DFT results

Mn3PbGe2 (P6/mmm) by rMGGAC => density of electronic states g(E) within roughly 0.2 eV on either side of the Fermi level 0.688 states/eV per atom, spin polarization near the Fermi level 0.12 %, max. atomic spin moment m_s 2.919 μB
TaTi₂Se₆ (C2/m) by optB86b-vdW => density of electronic states g(E) within roughly 0.2 eV on either side of the Fermi level 0.445 states/eV per atom
zinc-blende MnTe, +1.5% biaxial strain in the (111) plane, other dimensions held by PBEsol => density of electronic states g(E) within roughly 0.2 eV on either side of the Fermi level 0.570 states/eV per atom, average electron speed at the Fermi level 1.699 10⁵ m/s, spin polarization near the Fermi level -64.20 %, max. atomic spin moment m_s 4.300 μB, E_MAE (easy axis > 0) -0.023 meV per atom, MAE per unit volume (positive for easy-axis anisotropy) -0.119 MJ/m³ [measured: unstrained MnTe (NiAs type, P63/mmc): ordered moment 5 μB (for Mn)]
InMn₂Rh₃ (P4/mmm), +0.8% uniaxial strain along [001] by BLYP => density of electronic states g(E) within roughly 0.2 eV on either side of the Fermi level 0.633 states/eV per atom, spin polarization near the Fermi level 71.23 %, max. atomic spin moment m_s 3.411 μB
Ta₃MoW₂C₃ (P3m1) by HSE06 => density of electronic states g(E) within roughly 0.2 eV on either side of the Fermi level 0.254 states/eV per atom
Nb₅Ru (P4/mmm) by HSE06 => density of electronic states g(E) within roughly 0.2 eV on either side of the Fermi level 0.616 states/eV per atom
KCu₃S₂ (R-3m) by LDA => density of electronic states g(E) within roughly 0.2 eV on either side of the Fermi level 0.172 states/eV per atom
MgZnSnAl2 (I4mm) by HSE06 => density of electronic states g(E) within roughly 0.2 eV on either side of the Fermi level 0.313 states/eV per atom